Computed values

| Formula | Functional | Remark | Activation energy (E$_a$) relative to the adsorbed reactant state [eV] |
|---|---|---|---|
| SiBrCH3(ads) → SiCH3(ads) + Br(ads) on Si-terminated tetragonal WSi2(112) | r2SCAN+rVV10//rev-vdW-DF2 | the same calculation in rev-vdW-DF2 missed its lab check | 0.25 |
| the reaction SiF3* → SiF2* + F* on Si/Ti-terminated C54-TiSi2(131) (axes a < b < c) | optB88-vdW//rev-vdW-DF2 | the same calculation in rev-vdW-DF2 missed its lab check | 0.12 |
| Mo(NH$_2$)F$_3$(ad) → Mo(NH)F$_3$(ad) + H(ad) on β-Mo$_2$N(001) (Mo/N-terminated) | RPBE//rev-vdW-DF2 | the program warned about an electronic state | 1.23 |
| decomposition of surface-bound CHNH$_2$ to surface-bound NH$_2$ and CH on aluminum-terminated RuAl(100) | optB88-vdW//rev-vdW-DF2 | the same calculation in rev-vdW-DF2 missed its lab check | 0.60 |